Calculated properties

Fe2RhZr8 [C2/m] by r2SCAN => bare plasma frequency ωpl 1.92 eV, rms Fermi velocity ⟨v_F²⟩^(1/2) 2.06 ×10⁵ m/s, bulk resistivity × electron mean free path 30.5 ×10⁻¹⁶ Ω m², plasma frequency along the direction where it is lowest 1.36 eV, ħω_p (max) 2.32 eV, ρ0λ along the best axis 23.8 ×10⁻¹⁶ Ω m²
Ta4VW5 [P4/mmm] by r2SCAN => bare plasma frequency ωpl 7.19 eV, rms Fermi velocity ⟨v_F²⟩^(1/2) 6.29 ×10⁵ m/s, bulk resistivity × electron mean free path 6.93 ×10⁻¹⁶ Ω m², plasma frequency along the direction where it is lowest 6.37 eV, ħω_p (max) 7.57 eV, ρ0λ along the best axis 6.20 ×10⁻¹⁶ Ω m²
Mg3Ag5 [Cmmm] by r2SCAN => bare plasma frequency ωpl 8.20 eV, rms Fermi velocity ⟨v_F²⟩^(1/2) 12.5 ×10⁵ m/s, bulk resistivity × electron mean free path 9.39 ×10⁻¹⁶ Ω m², plasma frequency along the direction where it is lowest 8.14 eV, ħω_p (max) 8.23 eV, ρ0λ along the best axis 9.32 ×10⁻¹⁶ Ω m²
YNi2Ir3 [P6/mmm] by r2SCAN => bare plasma frequency ωpl 4.91 eV, rms Fermi velocity ⟨v_F²⟩^(1/2) 4.35 ×10⁵ m/s, bulk resistivity × electron mean free path 9.48 ×10⁻¹⁶ Ω m², plasma frequency along the direction where it is lowest 4.31 eV, ħω_p (max) 5.18 eV, ρ0λ along the best axis 8.84 ×10⁻¹⁶ Ω m²
Y2RuSi2 [P4/mbm] by r2SCAN => bare plasma frequency ωpl 3.20 eV, rms Fermi velocity ⟨v_F²⟩^(1/2) 4.16 ×10⁵ m/s, bulk resistivity × electron mean free path 20.9 ×10⁻¹⁶ Ω m², plasma frequency along the direction where it is lowest 2.51 eV, ħω_p (max) 4.26 eV, ρ0λ along the best axis 13.0 ×10⁻¹⁶ Ω m²
La [P6/mmm] by r2SCAN => bare plasma frequency ωpl 4.39 eV, rms Fermi velocity ⟨v_F²⟩^(1/2) 4.46 ×10⁵ m/s, bulk resistivity × electron mean free path 12.1 ×10⁻¹⁶ Ω m², plasma frequency along the direction where it is lowest 3.81 eV, ħω_p (max) 5.37 eV, ρ0λ along the best axis 8.77 ×10⁻¹⁶ Ω m²
AuP2Sr2 [C2/m] by r²SCAN+rVV10 => bare plasma frequency ωpl 0.81 eV, rms Fermi velocity ⟨v_F²⟩^(1/2) 3.91 ×10⁵ m/s, bulk resistivity × electron mean free path 339 ×10⁻¹⁶ Ω m², plasma frequency along the direction where it is lowest 0.42 eV, ħω_p (max) 1.09 eV, ρ0λ along the best axis 220 ×10⁻¹⁶ Ω m²
ThMgSi2 [I41/amd] by r2SCAN => bare plasma frequency ωpl 2.94 eV, rms Fermi velocity ⟨v_F²⟩^(1/2) 3.25 ×10⁵ m/s, bulk resistivity × electron mean free path 21.0 ×10⁻¹⁶ Ω m², plasma frequency along the direction where it is lowest 2.86 eV, ħω_p (max) 3.08 eV, ρ0λ along the best axis 20.1 ×10⁻¹⁶ Ω m²